Simulation summary

crystal & space group & case & experimental value & method & remark & result \\
\hline
La$_3$Co$_2$Al$_3$ & Cmcm & (010)-oriented surface & - & r2SCAN meta-GGA & - & surface energy σ 0.8 J/m^2 \\
AgZn$_3$GaSe$_5$ & P1 & - & - & r2SCAN meta-GGA & - & magnetic moment 0.0 μB/atom \\
La2N & R-3m & - & - & r2SCAN meta-GGA & - & crystallographic density D$_x$ 6.07 g/cm³; E$_{hull}$ (compound itself excluded from the hull) 25 meV/atom; crystal binding energy relative to isolated atoms 5.23 eV/atom; D(E$_F$) 0.48 per eV per atom \\
BeAl$_2$SiN$_4$ & Pc & - & - & HSE06+D3 & - & magnetic moment 0.0 μB/atom \\
HgCdTeS & R3m & interstitial H & - & a hydrogen-like model (on r²SCAN+rVV10's band mass) & a hydrogen-like estimate & donor level below the CBM (HSE06) 0.01 eV; deepest defect level from the nearest band edge (HSE06) 0.01 eV \\
Zn2SeS & P-4m2 & (100) surface & - & r²SCAN+rVV10 & - & electron affinity (semilocal DFT) 3.84 eV; VBM depth below vacuum (semi-local functional) 6.04 eV \\
ordered Ga$_{0.75}$Al$_{0.25}$P & I-42m & gallium-site vanadium & - & r²SCAN, against HSE06's band edges & - & E$_C$ − E$_D$ 2.14 eV; acceptor ionization energy ΔE$_A$ from the valence band edge 1.83 eV; deepest defect level measured from the nearest band edge 0.45 eV \\
MgInGaS$_4$ & P4$_1$22 & - & - & HSE06 hybrid DFT & - & calculated E$_{gap}$ 2.1 eV \\
TbRhSb & Pnma & - & - & r²SCAN+rVV10 & - & atomic volume 21 Å³ per atom \\
Yb$_2$Te$_5$O$_{13}$ & P-1 & (001)-oriented surface & - & r²SCAN+D4 & - & surface energy σ 0.3 J/m^2 \\
Tl3AsSe3 & R3m & - & band gap 1.3 eV & HSE06 hybrid DFT & - & calculated E$_{gap}$ 1.0 eV \\
Sc2TiNi3 & Immm & - & - & r2SCAN meta-GGA & - & crystallographic density D$_x$ 5.71 g/cm³; E$_{hull}$ (compound itself excluded from the hull) -12 meV/atom; crystal binding energy relative to isolated atoms 4.91 eV/atom; D(E$_F$) 0.54 per eV per atom \\
Ag3SbS4 & Pmn21 & Ag vacancy & - & the study of a defect (r²SCAN, against HSE06's band edges) & - & E$_f$(defect) at E$_F$ = (E$_V$ + E$_C$)/2 for the most favorable chemical potentials 0.66 eV \\
Sc$_2$SiSe & I4$_1$/amd & neutral vacancy on the scandium sublattice & - & r2SCAN meta-GGA & - & net magnetic moment of the vacancy supercell relative to the pristine supercell 0.00 Bohr magnetons \\
La$_2$CuAl & P2$_1$/m & (001)-oriented surface & - & RPA, on RPBE's structures & - & RPA adsorption energy of CO -1.62 eV \\
La4SnTe3 & I4/mmm & - & - & r²SCAN+rVV10 & - & atomic volume 34 Å³ per atom \\